Simulation summary

tetragonal VW<sub>2</sub>Pd<sub>12</sub> (I4/m, no. 87) / SevenNet-0 (machine-learned potential) / volume per atom: 15.2 A^3/atom
cubic Cs<sub>2</sub>KSbF<sub>6</sub> (Fm-3m, no. 225) / PBEsol / volume per atom: 21.1 A^3/atom
tetragonal Ca<sub>3</sub>HfTiO<sub>7</sub> (I4mm, no. 107) / r2SCAN / volume per atom: 13.0 A^3/atom
Mg2ScWO6 (R3) / SevenNet-0 (machine-learned potential) / volume per atom: 11.3 A^3/atom
ZrPd5Ga (P4/mmm), +2% uniaxial strain along [001] / HSE06 / volume per atom: 16.2 A^3/atom
trigonal Zr<sub>3</sub>TiC<sub>2</sub>Ge<sub>2</sub> (P3m1, no. 156) / PET-MAD-S 1.6 (machine-learned potential) / volume per atom: 15.7 A^3/atom
tetragonal Ti<sub>2</sub>Mn<sub>2</sub>Rh<sub>2</sub>AlGe (P-4m2, no. 115) / PBEsol / volume per atom: 13.0 A^3/atom
rhombohedral Ti<sub>3</sub>MoCo<sub>4</sub> (R-3m, no. 166) / PET-OMat-S (machine-learned potential) / volume per atom: 13.4 A^3/atom
monoclinic C<sub>2</sub>CdN<sub>2</sub>Se<sub>2</sub> (P2<sub>1</sub>/c, no. 14) / vdW-DF3-opt2 / volume per atom: 20.1 A^3/atom
orthorhombic La<sub>3</sub>FeO<sub>6</sub> (Cmc2<sub>1</sub>, no. 36) / PBEsol / volume per atom: 15.4 A^3/atom
InSc7N8 (R-3m) / r2SCAN / volume per atom: 11.6 A^3/atom
tetragonal V<sub>2</sub>MoGe<sub>2</sub> (P4/mbm, no. 127), +1% (110) biaxial strain / SevenNet-l3i5 (machine-learned potential) (remark: doubtful: it relaxed to a cell whose proportions differ from the given one's by over 8%) / volume per atom: 14.9 A^3/atom
tetragonal AgAl<sub>2</sub>S<sub>4</sub> (P-42m, no. 111), +1.5% (001) biaxial strain / r2SCAN / volume per atom: 22.4 A^3/atom
Cu3Al5 (C2/m) / PBEsol / volume per atom: 14.0 A^3/atom
rhombohedral LiLuS<sub>2</sub> (R-3m, no. 166), -1.5% (0001) biaxial strain / TM / volume per atom: 18.4 A^3/atom
Co3PtCu4 (P2/m) / PET-OMat-S (machine-learned potential) / volume per atom: 12.1 A^3/atom
orthorhombic Sn<sub>2</sub>Si<sub>4</sub>C<sub>3</sub>Ge<sub>3</sub> (Pmm2, no. 25), +2% (010) biaxial strain / PBEsol / volume per atom: 17.6 A^3/atom
tetragonal LiNaAl<sub>2</sub>Se<sub>4</sub> (I-42m, no. 121) / r2SCAN / volume per atom: 24.9 A^3/atom
monoclinic In<sub>4</sub>NP<sub>2</sub>Sb (Pm, no. 6) / PBEsol / volume per atom: 24.6 A^3/atom
monoclinic ZrMo<sub>2</sub>SnS<sub>8</sub> (P2/m, no. 10), P = 4 GPa / rev-vdW-DF2 / volume per atom: 18.5 A^3/atom
cubic Ca<sub>6</sub>Sc<sub>2</sub>O (Fm-3m, no. 225) / PBEsol / volume per atom: 29.8 A^3/atom
orthorhombic TaNb<sub>2</sub>VN<sub>4</sub> (Pmm2, no. 25), P = 3 GPa / PBEsol / volume per atom: 10.0 A^3/atom
monoclinic ZrScCu<sub>2</sub>Si<sub>2</sub> (P2<sub>1</sub>/m, no. 11) / PBEsol / volume per atom: 15.2 A^3/atom
orthorhombic Sn<sub>2</sub>SeTe (Pmn2<sub>1</sub>, no. 31), uniaxial strain ε = +1.6% along [100] / rev-vdW-DF2 / volume per atom: 30.1 A^3/atom